First-principles data

Pt₃Pd₂Zn₄ [P3̄m1, #164], neutral zinc vacancy defect (next to 3 Pd, 4 Pt and 1 Zn), 36-atom cell, from the pure elements | TM (remark: doubtful: it includes the strain energy of another functional's geometry) | formation energy: 2.3 eV
Zr₃C₂ [R3̄m, #166], neutral interstitial hydrogen, 35-atom cell, C-rich | PET-OMAD-S (machine-learned potential) | formation energy: -1.0 eV